Relaxed structures from a DFT study of these cases:
- (2,4-dimethylpentadienyl)(ethylcyclopentadienyl)ruthenium adsorbed on a full inhibitor layer of acetic acid (bound by AcOH → C2H3O2* + ½ H2; 6.7 per nm²) on bare Cu(111)
- the reaction [C2H3O2]* + Ru(EtCp)(dmpd) → dmpd* + [C2H3O2]Ru(EtCp)* (Ru(EtCp)(dmpd) = (2,4-dimethylpentadienyl)(ethylcyclopentadienyl)ruthenium) at a full inhibitor layer of acetic acid (bound by AcOH → C2H3O2* + ½ H2; 6.7 per nm²) on bare Cu(111)
- (2,4-dimethylpentadienyl)(ethylcyclopentadienyl)ruthenium adsorbed on a full inhibitor layer of acetic acid (bound by AcOH → C2H3O2* + ½ H2; 6.7 per nm²), less one molecule per cell, on bare Cu(111)

They can include metastable forms and reference structures, such as a clean host or a free molecule. Learned potentials proposed many of the starting structures, and made any amorphous part.

A slab (C34Cu108H50O20Ru), relaxed in r2SCAN+rVV10 with the first 54 atoms held:
213
Lattice="13.0813 0 0 -6.5407 11.3288 0 0 0 30" pbc="T T F"
Cu 2.907 0 6
Cu 7.267 0 6
Cu 11.628 0 6
Cu 0.727 1.259 6
Cu 5.087 1.259 6
Cu 9.448 1.259 6
Cu -1.454 2.518 6
Cu 2.907 2.518 6
Cu 7.267 2.518 6
Cu 0.727 3.776 6
Cu 5.087 3.776 6
Cu 9.448 3.776 6
Cu -1.454 5.035 6
Cu 2.907 5.035 6
Cu 7.267 5.035 6
Cu -3.634 6.294 6
Cu 0.727 6.294 6
Cu 5.087 6.294 6
Cu -1.454 7.553 6
Cu 2.907 7.553 6
Cu 7.267 7.553 6
Cu -3.634 8.811 6
Cu 0.727 8.811 6
Cu 5.087 8.811 6
Cu -5.814 10.07 6
Cu -1.453 10.07 6
Cu 2.907 10.07 6
Cu 1.454 0 8.056
Cu 5.814 0 8.056
Cu 10.174 0 8.056
Cu -0.727 1.259 8.056
Cu 3.634 1.259 8.056
Cu 7.994 1.259 8.056
Cu 1.454 2.518 8.056
Cu 5.814 2.518 8.056
Cu 10.174 2.518 8.056
Cu -0.727 3.776 8.056
Cu 3.634 3.776 8.056
Cu 7.994 3.776 8.056
Cu -2.907 5.035 8.056
Cu 1.454 5.035 8.056
Cu 5.814 5.035 8.056
Cu -0.727 6.294 8.056
Cu 3.634 6.294 8.056
Cu 7.994 6.294 8.056
Cu -2.907 7.553 8.056
Cu 1.454 7.553 8.056
Cu 5.814 7.553 8.056
Cu -5.087 8.811 8.056
Cu -0.727 8.811 8.056
Cu 3.634 8.811 8.056
Cu -2.907 10.07 8.056
Cu 1.454 10.07 8.056
Cu 5.814 10.07 8.056
Cu 6.514 1.241 10.065
Cu 10.9 1.243 10.142
Cu 4.342 2.49 10.142
Cu 8.735 2.5 10.082
Cu 2.158 3.735 10.086
Cu 6.539 3.752 10.073
Cu 10.896 3.756 10.147
Cu -0.019 5.001 10.122
Cu 4.358 5.015 10.077
Cu 8.693 5.006 10.087
Cu -2.182 6.272 10.072
Cu 2.158 6.288 10.09
Cu 6.517 6.283 10.122
Cu -0.005 7.537 10.056
Cu 4.349 7.539 10.137
Cu 8.694 7.559 10.078
Cu -2.205 8.806 10.126
Cu 2.196 8.802 10.085
Cu 6.532 8.797 10.147
Cu -0.021 10.048 10.055
Cu -2.201 11.314 10.124
Cu 2.2 11.314 10.098
Cu 2.166 1.247 10.156
Cu -0.003 2.488 10.17
Cu -4.383 10.052 10.16
Cu 4.362 10.062 10.152
Cu 6.538 11.313 10.186
Cu 7.268 2.448 12.042
Cu 2.894 5.029 12.019
Cu 9.438 6.263 12.002
Cu 0.723 8.816 12.029
Cu 0.711 11.292 12.017
Cu 5.116 3.748 12.095
Cu 9.402 3.789 12.146
Cu 7.242 4.981 12.131
Cu 0.707 6.294 12.105
Cu -1.442 7.535 12.07
Cu -1.427 10.04 12.139
Cu -3.616 11.293 12.145
Cu 11.586 0 12.205
Cu 5.114 1.242 12.18
Cu 9.406 1.258 12.152
Cu 11.621 2.519 12.182
Cu 2.939 2.551 12.197
Cu 0.726 3.791 12.165
Cu -1.516 5.023 12.178
Cu 5.015 6.269 12.163
Cu 2.845 7.52 12.153
Cu 7.263 7.474 12.151
Cu -3.621 8.751 12.184
Cu 5.06 8.779 12.156
Cu 7.254 10.015 12.23
Cu 2.857 10.054 12.169
Cu 0.758 1.244 12.251
O 6.16 4.153 13.845
O -0.316 7.142 13.76
O 8.572 1.635 13.96
O 1.125 4.282 14.046
O 7.714 6.919 14.03
O -0.87 10.18 14.019
O 2.955 0.001 14.075
O 11.414 0.209 14.147
O 5.567 1.097 14.109
O 11.587 2.444 14.127
O 3.108 3.227 14.108
O 9.03 3.826 14.101
O 4.869 5.954 14.136
O 2.517 7.607 14.092
O -3.432 8.06 14.053
O 5.146 8.74 14.088
O 2.359 9.85 14.072
O 1.082 1.224 14.219
O -1.606 5.364 14.16
O 7.147 9.742 14.188
C 8.701 2.727 14.605
C 2.162 3.875 14.642
C 5.55 5.01 14.581
C -0.893 6.307 14.553
C 8.777 7.324 14.592
C -0.821 11.288 14.63
C 2.069 0.623 14.718
C 11.523 1.331 14.71
C 2.434 8.73 14.656
C 6.14 9.195 14.709
H 9.409 5.814 15.891
C -0.655 6.532 16.012
C 9.029 6.836 15.987
C 8.391 2.663 16.073
C 2.278 4.242 16.096
C 5.687 4.842 16.065
H 2.587 5.291 16.138
C -0.489 11.219 16.094
C 2.258 0.644 16.212
C 11.581 1.326 16.215
H 7.307 2.599 16.167
H 0.42 6.473 16.189
C 2.382 8.747 16.161
C 6.108 9.047 16.208
H 0.599 11.151 16.171
H 5.399 3.826 16.338
H 6.737 4.974 16.33
H -0.978 7.541 16.274
H 3.269 0.998 16.423
H 12.542 0.902 16.506
H 8.813 1.76 16.508
H -3.317 7.454 16.494
H 5.806 8.028 16.456
H 1.335 8.704 16.469
H 2.814 9.673 16.539
H -0.925 10.325 16.535
H 10.801 0.678 16.615
H 5.72 0.786 16.618
H 11.49 2.334 16.614
H 8.753 3.548 16.593
H 3.019 3.63 16.603
H 1.305 4.153 16.577
H 5.074 5.567 16.595
H -1.179 5.797 16.619
H 8.099 6.809 16.554
H 2.906 7.884 16.568
H 7.077 9.277 16.646
H 5.353 9.726 16.609
H -4.361 10.95 16.584
H 1.531 1.284 16.708
H -2.638 10.568 18.373
H 9 5.564 18.54
H -4.785 8.992 18.69
C -2.622 9.534 18.684
C -3.759 8.695 18.849
H 6.982 6.993 18.872
C -1.466 8.775 19.024
H -0.445 9.128 19.001
C -3.331 7.401 19.288
C 8.91 6.174 19.45
C -1.897 7.468 19.399
C 7.439 6.468 19.714
H -1.257 6.649 19.694
H 6.879 5.545 19.869
H 9.322 5.57 20.263
H 2.395 0.712 20.638
H 7.33 7.096 20.601
Ru -2.789 8.862 20.819
H 4.09 1.023 21.054
C 3.133 0.667 21.44
H -5.287 10.1 21.366
C -4.438 9.716 21.926
C -3.313 10.596 21.986
H 2.804 1.357 22.224
H 0.413 9.178 22.222
H -0.009 7.459 22.317
H -1.217 10.842 22.343
C -2.037 10.134 22.427
H -2.245 6.726 22.6
C -2.652 7.733 22.652
C -0.204 8.444 22.743
C -1.67 8.773 22.655
H -4.728 9.112 22.774
H -3.544 7.8 23.258
H 0.114 8.414 23.79

A slab (C34Cu108H50O20Ru), relaxed in r2SCAN+rVV10 with the first 54 atoms held:
213
Lattice="13.0813 0 0 -6.5407 11.3288 0 0 0 30" pbc="T T F"
Cu 2.907 0 6
Cu 7.267 0 6
Cu 11.628 0 6
Cu 0.727 1.259 6
Cu 5.087 1.259 6
Cu 9.448 1.259 6
Cu -1.454 2.518 6
Cu 2.907 2.518 6
Cu 7.267 2.518 6
Cu 0.727 3.776 6
Cu 5.087 3.776 6
Cu 9.448 3.776 6
Cu -1.454 5.035 6
Cu 2.907 5.035 6
Cu 7.267 5.035 6
Cu -3.634 6.294 6
Cu 0.727 6.294 6
Cu 5.087 6.294 6
Cu -1.454 7.553 6
Cu 2.907 7.553 6
Cu 7.267 7.553 6
Cu -3.634 8.811 6
Cu 0.727 8.811 6
Cu 5.087 8.811 6
Cu -5.814 10.07 6
Cu -1.453 10.07 6
Cu 2.907 10.07 6
Cu 1.454 0 8.056
Cu 5.814 0 8.056
Cu 10.174 0 8.056
Cu -0.727 1.259 8.056
Cu 3.634 1.259 8.056
Cu 7.994 1.259 8.056
Cu 1.454 2.518 8.056
Cu 5.814 2.518 8.056
Cu 10.174 2.518 8.056
Cu -0.727 3.776 8.056
Cu 3.634 3.776 8.056
Cu 7.994 3.776 8.056
Cu -2.907 5.035 8.056
Cu 1.454 5.035 8.056
Cu 5.814 5.035 8.056
Cu -0.727 6.294 8.056
Cu 3.634 6.294 8.056
Cu 7.994 6.294 8.056
Cu -2.907 7.553 8.056
Cu 1.454 7.553 8.056
Cu 5.814 7.553 8.056
Cu -5.087 8.811 8.056
Cu -0.727 8.811 8.056
Cu 3.634 8.811 8.056
Cu -2.907 10.07 8.056
Cu 1.454 10.07 8.056
Cu 5.814 10.07 8.056
Cu -0.007 7.544 10.048
Cu 6.518 1.245 10.067
Cu 10.903 1.24 10.137
Cu 4.349 2.486 10.139
Cu 8.736 2.506 10.082
Cu 2.172 3.732 10.086
Cu 6.539 3.748 10.078
Cu 10.898 3.758 10.147
Cu -0.015 5.003 10.109
Cu 4.344 5.013 10.097
Cu 8.691 5.009 10.086
Cu -2.18 6.27 10.072
Cu 2.164 6.288 10.091
Cu 6.512 6.281 10.124
Cu 4.347 7.539 10.139
Cu 8.687 7.557 10.082
Cu -2.212 8.806 10.125
Cu 2.195 8.803 10.085
Cu -0.027 10.052 10.055
Cu -2.204 11.312 10.128
Cu 2.198 11.314 10.092
Cu 2.171 1.243 10.152
Cu -0.003 2.485 10.154
Cu 6.531 8.793 10.15
Cu -4.384 10.05 10.166
Cu 4.361 10.061 10.156
Cu 6.536 11.307 10.183
Cu 9.448 6.262 12.001
Cu 0.719 8.825 12.028
Cu 0.714 11.288 12.013
Cu 9.426 1.262 12.133
Cu 7.285 2.444 12.061
Cu 5.119 3.74 12.096
Cu 0.727 3.761 12.129
Cu 9.42 3.807 12.146
Cu 2.866 5.03 12.056
Cu 7.244 4.981 12.126
Cu 0.691 6.318 12.071
Cu -1.456 7.537 12.061
Cu -1.435 10.034 12.147
Cu 11.59 -0.001 12.216
Cu 0.76 1.244 12.226
Cu 5.125 1.229 12.174
Cu -1.452 2.518 12.176
Cu 2.968 2.522 12.195
Cu -1.487 5.019 12.188
Cu 5.001 6.263 12.165
Cu 2.842 7.54 12.155
Cu 7.257 7.463 12.165
Cu -3.633 8.745 12.192
Cu 5.061 8.779 12.159
Cu 7.252 10.012 12.231
Cu 2.856 10.067 12.169
Cu -3.618 11.283 12.162
O -0.307 7.194 13.73
O 6.183 4.164 13.844
O 1.571 4.57 13.821
O 8.462 1.721 13.885
O -3.438 7.97 14.039
O -0.931 10.147 14.046
O 2.918 0.021 14.1
O 5.568 1.067 14.093
O 11.581 2.454 14.123
O 9.069 3.864 14.118
O 4.837 5.924 14.136
O 7.657 6.922 14.074
O 2.521 7.643 14.098
O 5.151 8.733 14.094
O 2.372 9.886 14.076
O 11.4 0.219 14.167
O 1.054 1.265 14.184
O 3.195 3.076 14.189
O -1.446 5.327 14.187
O 7.148 9.745 14.191
C -0.806 6.334 14.547
C 8.674 2.772 14.583
C 2.372 3.929 14.589
C 5.546 4.999 14.581
C 8.752 7.27 14.603
C -0.844 11.264 14.635
C 2.025 0.658 14.714
C 11.511 1.347 14.718
C 2.452 8.766 14.661
C 6.148 9.183 14.712
H 9.459 5.756 15.86
C 8.385 2.649 16.049
C 2.291 4.287 16.043
C -0.56 6.613 15.996
C 9.045 6.762 15.985
C 5.673 4.82 16.063
H 2.548 5.344 16.139
C -0.493 11.227 16.096
C 2.134 0.685 16.214
C 11.573 1.37 16.224
H 7.304 2.555 16.158
H 0.519 6.615 16.158
H -0.925 7.617 16.225
C 2.426 8.796 16.166
C 6.131 9.033 16.21
H 0.599 11.22 16.158
H 5.361 3.807 16.324
H 6.724 4.924 16.335
H 8.83 1.735 16.438
H 1.259 4.162 16.377
H 3.176 0.587 16.51
H -0.498 1.081 16.516
H -3.3 7.392 16.474
H 5.618 8.112 16.485
H 1.392 8.914 16.497
H 2.995 9.653 16.525
H 10.88 0.643 16.645
H 5.677 0.783 16.611
H 1.699 1.594 16.623
H 11.367 2.369 16.605
H 8.743 3.515 16.601
H 2.963 3.68 16.643
H 5.074 5.553 16.597
H -1.039 5.871 16.631
H 8.135 6.696 16.579
H 2.829 7.872 16.578
H 7.144 9.04 16.612
H 5.578 9.874 16.633
H -0.876 10.323 16.565
H -4.96 11.157 16.607
H -3.573 9.491 17.444
C -2.875 9.512 18.267
H -2.155 7.379 18.399
H 6.873 10.356 18.698
H 0.858 7.478 18.783
C -2.126 8.393 18.767
H 3.664 0.336 18.878
H 7.393 8.055 19.009
C -2.494 10.664 19.015
H 1.449 8.949 19.553
C 1.037 7.957 19.749
C -1.285 8.866 19.824
C 6.773 10.543 19.768
H 0.573 0.229 19.976
C 7.733 8.194 20.034
C -1.515 10.265 19.968
H 5.706 10.483 20.007
H 1.789 7.374 20.283
Ru -3.433 9.136 20.335
C -0.265 8.052 20.55
C 7.541 9.513 20.552
H -0.661 7.049 20.731
H 7.587 7.319 20.652
H -1.033 10.904 20.693
H -0.069 8.497 21.53
C -4.889 9.932 21.751
H 8.806 7.107 22.006
H -5.005 10.98 22.016
C -3.523 7.879 22.091
C -3.865 9.219 22.445
H -2.588 7.52 22.515
H -3.035 11.047 23.261
H -2.017 9.611 23.459
C -3.045 9.974 23.457
H -3.447 9.815 24.463

A slab (C34Cu108H50O20Ru), relaxed in r2SCAN+rVV10 with the first 54 atoms held:
213
Lattice="13.0813 0 0 -6.5407 11.3288 0 0 0 30" pbc="T T F"
Cu 2.907 0 6
Cu 7.267 0 6
Cu 11.628 0 6
Cu 0.727 1.259 6
Cu 5.087 1.259 6
Cu 9.448 1.259 6
Cu -1.454 2.518 6
Cu 2.907 2.518 6
Cu 7.267 2.518 6
Cu 0.727 3.776 6
Cu 5.087 3.776 6
Cu 9.448 3.776 6
Cu -1.454 5.035 6
Cu 2.907 5.035 6
Cu 7.267 5.035 6
Cu -3.634 6.294 6
Cu 0.727 6.294 6
Cu 5.087 6.294 6
Cu -1.454 7.553 6
Cu 2.907 7.553 6
Cu 7.267 7.553 6
Cu -3.634 8.811 6
Cu 0.727 8.811 6
Cu 5.087 8.811 6
Cu -5.814 10.07 6
Cu -1.453 10.07 6
Cu 2.907 10.07 6
Cu 1.454 0 8.056
Cu 5.814 0 8.056
Cu 10.174 0 8.056
Cu -0.727 1.259 8.056
Cu 3.634 1.259 8.056
Cu 7.994 1.259 8.056
Cu 1.454 2.518 8.056
Cu 5.814 2.518 8.056
Cu 10.174 2.518 8.056
Cu -0.727 3.776 8.056
Cu 3.634 3.776 8.056
Cu 7.994 3.776 8.056
Cu -2.907 5.035 8.056
Cu 1.454 5.035 8.056
Cu 5.814 5.035 8.056
Cu -0.727 6.294 8.056
Cu 3.634 6.294 8.056
Cu 7.994 6.294 8.056
Cu -2.907 7.553 8.056
Cu 1.454 7.553 8.056
Cu 5.814 7.553 8.056
Cu -5.087 8.811 8.056
Cu -0.727 8.811 8.056
Cu 3.634 8.811 8.056
Cu -2.907 10.07 8.056
Cu 1.454 10.07 8.056
Cu 5.814 10.07 8.056
Cu 6.524 1.215 10.071
Cu 10.893 1.241 10.148
Cu 4.353 2.491 10.137
Cu 8.744 2.505 10.083
Cu 2.17 3.731 10.079
Cu 6.548 3.756 10.065
Cu 10.902 3.755 10.141
Cu 0.004 5.015 10.097
Cu 4.361 5.01 10.07
Cu 8.713 5.027 10.123
Cu -2.189 6.284 10.085
Cu 2.16 6.29 10.069
Cu 6.505 6.278 10.127
Cu 4.337 7.546 10.123
Cu 8.679 7.532 10.083
Cu 0.009 7.553 10.095
Cu -2.181 8.795 10.086
Cu 2.16 8.818 10.103
Cu 0.001 10.025 10.056
Cu -4.403 10.069 10.117
Cu 4.352 10.06 10.149
Cu -2.201 11.317 10.109
Cu 2.186 11.316 10.118
Cu 2.17 1.246 10.166
Cu 0 2.481 10.163
Cu 6.531 8.791 10.15
Cu 6.53 11.309 10.193
Cu 7.264 2.451 12.007
Cu 2.896 5.024 12.007
Cu -3.63 8.783 12.047
Cu 0.709 11.22 12.04
Cu 0.746 3.769 12.134
Cu 5.128 3.753 12.091
Cu -1.453 5.027 12.099
Cu 7.243 4.98 12.129
Cu -3.62 6.302 12.103
Cu 0.738 6.3 12.092
Cu 2.819 7.543 12.083
Cu -1.437 7.593 12.077
Cu 5.053 8.766 12.144
Cu -1.455 10.013 12.067
Cu 11.597 0 12.203
Cu 5.101 1.257 12.164
Cu 9.382 1.256 12.177
Cu -1.452 2.527 12.182
Cu 2.95 2.544 12.202
Cu 9.432 3.795 12.162
Cu 4.99 6.266 12.152
Cu 7.244 7.449 12.182
Cu 2.866 10.045 12.154
Cu 7.267 9.974 12.247
Cu -3.609 11.273 12.15
Cu 0.772 1.216 12.26
O -0.792 6.456 13.664
O -0.312 10.372 13.671
O 6.027 4.137 13.908
O 2.191 7.604 13.927
O 1.134 4.209 14.024
O -3.49 6.782 14.027
O 5.524 1.12 14.149
O 8.652 1.599 14.063
O 11.623 2.435 14.142
O 9.023 3.813 14.127
O 4.632 5.877 14.11
O 5.102 8.704 14.079
O 2.483 9.831 14.065
O -3.564 11.208 14.104
O 11.44 0.201 14.157
O 1.12 1.136 14.242
O 3.093 3.123 14.171
O 7.365 6.851 14.181
O 7.121 9.672 14.232
C 5.978 0.009 14.482
C 5.36 4.982 14.593
C 2.326 8.692 14.563
C 2.098 0.523 14.739
C 11.533 1.32 14.72
C 8.694 2.718 14.654
C 2.137 3.777 14.661
C 8.516 6.88 14.678
C 6.068 9.183 14.722
C -1.002 6.454 14.92
H -2.352 4.843 15.126
H -0.673 4.389 15.247
C -1.389 5.155 15.541
O -0.877 7.514 15.606
C -0.196 11.07 15.907
H 0.888 11.198 15.976
H 7.191 2.636 16.122
C 8.279 2.731 16.103
C 2.159 4.126 16.13
C 5.486 4.877 16.088
C 2.307 8.568 16.067
C 2.281 0.556 16.237
C 11.535 1.319 16.229
H 2.285 5.209 16.212
C 8.675 7.118 16.159
C 5.917 9.15 16.223
H -0.424 10.031 16.151
H -4.067 8.153 16.264
H 5.239 3.86 16.398
H 6.526 5.064 16.355
H 3.043 7.814 16.353
H 1.317 8.219 16.371
H 3.309 0.858 16.453
H 5.701 8.126 16.532
H 2.534 9.519 16.546
H 5.057 9.767 16.485
H 5.848 0.441 16.575
H 10.732 0.676 16.595
H 12.482 0.893 16.565
H 8.704 1.877 16.629
H 11.425 2.328 16.624
H 8.57 3.664 16.584
H 1.196 3.864 16.573
H -1.463 5.232 16.629
H 4.837 5.595 16.585
H -3.631 6.471 16.57
H -4.407 10.876 16.628
H 1.584 1.24 16.717
H 2.964 3.617 16.653
H 7.736 6.992 16.693
H 6.806 9.524 16.729
H -2.248 9.794 17.419
Cu -0.844 7.454 17.472
H 5.166 1.331 18.488
H -4.385 8.577 18.488
C -2.434 9.659 18.475
H 0.19 10.647 18.511
H 1.187 7.312 18.559
H 0.189 5.812 18.708
H -1.702 5.305 18.787
C 0.283 6.866 18.983
C -3.583 9.042 19.039
H 6.763 1.711 19.133
H 9.644 5.648 19.158
C 5.857 1.129 19.308
C -2.399 5.846 19.408
C -0.359 10.964 19.402
C -1.595 10.138 19.544
Ru -1.789 7.935 19.722
H 5.389 1.484 20.229
H 1.576 8.771 20.335
H 0.295 10.788 20.26
C 0.139 7.179 20.387
C -3.466 9.114 20.46
C -2.129 6.083 20.787
C -2.252 9.804 20.768
C 1.189 8.035 21.04
C -0.892 6.652 21.219
H -4.185 8.737 21.171
H 8.887 6.034 21.368
H 2.034 7.413 21.355
C -3.21 5.886 21.814
H -1.887 10.041 21.757
H 0.806 8.558 21.917
H 9.905 4.859 22.189
H -0.839 6.921 22.271
H -3.102 6.561 22.665

A slab (C32Cu108H47O18Ru), relaxed in r2SCAN+rVV10 with the first 54 atoms held:
206
Lattice="13.0813 0 0 -6.5407 11.3288 0 0 0 30" pbc="T T F"
Cu 2.907 0 6
Cu 7.267 0 6
Cu 11.628 0 6
Cu 0.727 1.259 6
Cu 5.087 1.259 6
Cu 9.448 1.259 6
Cu -1.454 2.518 6
Cu 2.907 2.518 6
Cu 7.267 2.518 6
Cu 0.727 3.776 6
Cu 5.087 3.776 6
Cu 9.448 3.776 6
Cu -1.454 5.035 6
Cu 2.907 5.035 6
Cu 7.267 5.035 6
Cu -3.634 6.294 6
Cu 0.727 6.294 6
Cu 5.087 6.294 6
Cu -1.454 7.553 6
Cu 2.907 7.553 6
Cu 7.267 7.553 6
Cu -3.634 8.811 6
Cu 0.727 8.811 6
Cu 5.087 8.811 6
Cu -5.814 10.07 6
Cu -1.453 10.07 6
Cu 2.907 10.07 6
Cu 1.454 0 8.056
Cu 5.814 0 8.056
Cu 10.174 0 8.056
Cu -0.727 1.259 8.056
Cu 3.634 1.259 8.056
Cu 7.994 1.259 8.056
Cu 1.454 2.518 8.056
Cu 5.814 2.518 8.056
Cu 10.174 2.518 8.056
Cu -0.727 3.776 8.056
Cu 3.634 3.776 8.056
Cu 7.994 3.776 8.056
Cu -2.907 5.035 8.056
Cu 1.454 5.035 8.056
Cu 5.814 5.035 8.056
Cu -0.727 6.294 8.056
Cu 3.634 6.294 8.056
Cu 7.994 6.294 8.056
Cu -2.907 7.553 8.056
Cu 1.454 7.553 8.056
Cu 5.814 7.553 8.056
Cu -5.087 8.811 8.056
Cu -0.727 8.811 8.056
Cu 3.634 8.811 8.056
Cu -2.907 10.07 8.056
Cu 1.454 10.07 8.056
Cu 5.814 10.07 8.056
Cu 6.504 1.238 10.056
Cu 10.891 1.237 10.089
Cu 0.011 2.498 10.135
Cu 8.738 2.495 10.087
Cu 2.152 3.74 10.091
Cu 6.524 3.759 10.057
Cu 10.881 3.775 10.131
Cu -0.027 5.008 10.134
Cu 4.365 5.024 10.087
Cu 8.704 4.998 10.119
Cu -2.198 6.278 10.114
Cu 2.148 6.281 10.093
Cu 6.533 6.282 10.112
Cu -0.003 7.547 10.085
Cu 4.354 7.534 10.138
Cu 8.718 7.553 10.091
Cu -2.187 8.807 10.129
Cu 2.187 8.782 10.08
Cu 6.538 8.794 10.14
Cu 4.348 10.044 10.086
Cu -0.02 10.05 10.075
Cu -6.517 11.303 10.129
Cu -2.209 11.318 10.143
Cu 2.183 11.316 10.086
Cu 2.174 1.251 10.157
Cu 4.341 2.502 10.153
Cu -4.371 10.052 10.171
Cu 7.263 0.024 12.032
Cu 7.268 2.468 11.996
Cu 2.901 5.021 12.014
Cu 11.609 2.482 12.086
Cu 5.096 3.775 12.127
Cu 7.243 4.95 12.102
Cu 9.406 6.246 12.094
Cu 0.701 6.28 12.128
Cu -1.432 7.533 12.095
Cu 7.268 7.51 12.128
Cu 0.745 8.835 12.072
Cu 5.044 8.82 12.139
Cu 2.892 10.049 12.097
Cu 5.069 11.314 12.07
Cu 2.892 0.003 12.186
Cu 0.673 1.239 12.209
Cu 9.468 1.207 12.164
Cu 5.118 1.266 12.183
Cu 2.906 2.546 12.194
Cu 9.42 3.705 12.213
Cu 0.689 3.774 12.196
Cu -1.538 4.98 12.201
Cu 5.063 6.306 12.175
Cu 2.876 7.471 12.152
Cu -3.577 8.786 12.172
Cu 7.252 10.007 12.235
Cu -1.415 10.068 12.153
O 6.182 4.221 13.847
O -0.329 7.073 13.822
O 1.769 9.541 13.785
O 8.229 6.746 13.85
O 2.767 0.144 14.122
O 5.514 1.12 14.118
O 9.122 1.218 14.103
O 3.072 3.228 14.083
O 1.081 4.268 14.103
O -3.387 8.414 14.138
O 4.847 9.36 14.052
O -1.112 10.203 14.079
O 0.78 1.189 14.172
O 9.064 3.466 14.154
O -1.661 5.317 14.204
O 5.205 6.206 14.181
O 2.612 7.504 14.154
O 7.065 9.599 14.212
C 2.18 3.939 14.633
C 5.767 5.171 14.602
C -0.958 6.271 14.601
C -4.136 7.521 14.583
C 2.186 8.604 14.558
C 1.796 0.676 14.722
C 8.855 2.327 14.66
C 5.92 9.455 14.715
C -1.083 11.313 14.674
H 7.102 2.387 15.771
H 2.814 5.523 15.854
C 8.167 2.267 15.989
C 2.476 4.492 15.999
C 2.107 8.892 16.026
H -1.766 3.605 16.056
C 6.003 5.001 16.073
C -0.824 6.559 16.067
C 8.877 7.274 16.059
C 1.883 0.728 16.222
H 7.08 4.978 16.245
H 9.248 6.264 16.244
H -1.118 7.596 16.242
C 5.791 9.362 16.211
H 2.505 9.891 16.212
C -1.085 11.267 16.179
H 0.229 6.463 16.338
H 1.053 8.898 16.314
H 10.686 1.037 16.429
H 5.606 4.037 16.393
H 7.838 7.306 16.384
H 8.322 1.304 16.47
H 2.657 1.452 16.488
H 3.261 3.923 16.492
H 5.467 8.348 16.457
H 5.012 10.045 16.549
H -1.784 10.5 16.51
H -0.085 10.993 16.522
H 5.193 0.906 16.6
H 8.503 3.066 16.645
H 1.572 4.499 16.603
H 5.545 5.808 16.641
H -3.612 8.002 16.61
H 2.645 8.145 16.606
H -4.341 11.084 16.601
H 0.937 1.03 16.66
H -1.43 5.882 16.666
H 6.73 9.589 16.71
C -1.405 2.98 16.863
C 11.333 1.62 17.068
C -0.501 3.368 17.899
H -0.071 4.35 18.021
H 9.348 5.15 18.044
C 12.026 1.163 18.238
H 12.004 0.159 18.64
C 9.198 4.337 18.75
C -0.263 2.241 18.75
Ru 10.675 2.749 18.847
H 8.182 3.965 18.757
H 8.847 0.611 19.207
H 7.984 2.2 19.188
H -2.027 6.176 19.315
C 8.897 1.675 19.432
H 1.689 1.791 19.424
C 0.739 2.131 19.857
H 1.329 4.219 19.969
C 9.953 4.453 19.955
C -2.345 5.705 20.246
H 0.419 1.34 20.541
C 9.668 2.004 20.59
C 0.972 3.423 20.626
H -2.975 6.427 20.777
H 10.357 0.001 20.928
C 10.077 3.348 20.852
H -1.462 5.511 20.857
H 0.043 3.764 21.086
H 1.717 3.284 21.411
C 10.205 0.923 21.49
H 10.739 3.49 21.702
H 11.15 1.208 21.954
H 9.487 0.703 22.287
